rhombohedral AuCu5Sn6 [R-3], (11-20) slab, 10.8 Å thick by HSE06 hybrid DFT -> vacuum work function 4.4 eV
tetragonal Au5InY4 [P4/mmm], (110) slab, 10.0 Å thick by HSE03 -> vacuum work function 3.4 eV